Calculations on Be replacing Si neighboring F replacing C in 4H-silicon carbide (space group P6<sub>3</sub>mc) (4H polytype, charge 0, spin 1/2, on the hexagonal site of Si and the quasi-cubic site of C, about C1 symmetry, nucleus: Si with 4 C at 1.84 to 1.91 Å, 3.12 Å from the atom with the most spin) with DD-PBE0 on HSE06 geometries (remark: this charge is never the stable one) yield a spin density integrated over the atom's Voronoi cell of 0.016 electrons.
Calculations on WS<sub>2</sub>, 6 layers, AbA CaC AbA BcB CaC AbA stacking (registry given bottom first, anions in caps) with r²SCAN+rVV10 (remark: not checked against measurements) yield a change in average atomic-site electrostatic potential from layer 1 to layer 2 (numbered from the bottom up) of 60.3 mV, an electron transfer into layer 2 from the underlying layer 1 of -1.72 ×10¹² cm⁻², a change in average atomic-site electrostatic potential from layer 2 to layer 3 (numbered from the bottom up) of -54.5 mV, an electron transfer into layer 3 from the underlying layer 2 of 1.71 ×10¹² cm⁻², a change in average atomic-site electrostatic potential from layer 3 to layer 4 (numbered from the bottom up) of -55.2 mV and an electron transfer into layer 4 from the underlying layer 3 of 1.70 ×10¹² cm⁻².
Calculations on interstitial O in non-crystalline In-Ga oxide of metal ratio In:Ga = 1:2 (mean of the values at the individual sites) with HSE06 hybrid DFT (remark: a learned potential made the glass; not checked against measurements; it may sooner change its charge at most sites; a lower hop is often missed) yield a lowest single-hop barrier (charge 0, the O-O bond passes to another pair of O) of 1.50 eV.
With harmonic transition-state theory on RPBE//rev-vdW-DF2, we obtain for the reaction Ti(N(CH3)2)2Cl2* → Ti(CH3NCH2)(N(CH3)2)Cl2* + H* on Al-terminated Al3Ti(110) precovered with 2.9 N(CH3)2 per nm² (lateral cell area: 1.4 nm²) (remark: the program warned about an electronic state; the layer rearranges into a higher form than its reference, and a lower one may exist; may be too fast, as any rise to the separated fragments isn't counted) a log10 of the reactive sticking coefficient at 300 °C, neglecting site blocking by the layer of -39.9.
With B2GP-PLYP-D3(BJ)//ωB97X-D3(BJ), we obtain for the gas-phase dissociative electron attachment e⁻ + ScH(OiPr)2 → ScH(OiPr)⁻ + OiPr (remark: not checked against measurements) a reaction threshold energy from thermochemistry at 0 K of 4.61 eV.
With harmonic transition-state theory on r²SCAN+rVV10//rev-vdW-DF2, we obtain for CH<sub>3</sub>OH* → CH<sub>2</sub>OH* + H* on Cp-precovered Ru(0001) (1.3 Cp/nm²) (lateral cell area: 1.59 nm²) (remark: the same calculation in rev-vdW-DF2 missed its lab check on clean surfaces' barriers) a log10(k<sub>1</sub>/s⁻¹), forward step, T = 200 °C of 6.3, a log10(k<sub>1</sub>/s⁻¹), forward step, T = 300 °C of 7.3, a log10(k<sub>1</sub>/s⁻¹), forward step, T = 400 °C of 8.0 and a log10 of the backward rate constant in site⁻¹ s⁻¹ at 300 °C and unit coverages of 4.1.
With ωB97M-V/SMD//B3LYP-D4, we obtain for aqueous HF cleavage of the B-N bond of the B(NH<sub>2</sub>)<sub>2</sub>-NHB(NH<sub>2</sub>)<sub>2</sub> cluster, a model of boron nitride (associative attack at 1 molar etchant, with 3 more water molecules included explicitly) (remark: this method missed its lab check) a Gibbs free energy of the reactant complex relative to the separated reactants at 25 °C of 7.9 kJ/mol, a Gibbs free energy of the first transition state (B-F bond formation) relative to the separated reactants at 25 °C of 35.2 kJ/mol, a relative Gibbs energy of intermediate 1 (adduct, 25 °C, separated reactants = 0) of -11.4 kJ/mol, a relative free energy at 25 °C of the adduct formed as the second intermediate, with the sum of the isolated reactants set to zero of 29.7 kJ/mol, an Int3 adduct free energy vs. free reactants (25 °C) of 10.3 kJ/mol and a Gibbs free energy of the fourth transition state (B-N bond cleavage) relative to the separated reactants at 25 °C of 27.4 kJ/mol.
With RPBE//r²SCAN+rVV10, we obtain for the ligand transfer F* + B(NMe2)3 → NMe2* + BF(NMe2)2, which hands NMe2 to a top Li atom (originally bonded to 5 F) on LiF(100) (1.18 nm² cell) (remark: r2SCAN+rVV10 missed its lab check on barriers; a lower path may exist; a surface atom is also pulled from its site; the product has a lower form; the saddle may be that of another motion) an effective activation energy E<sub>a</sub>,eff (largest uphill climb from any state to a later one, desorption included) of 3.35 eV.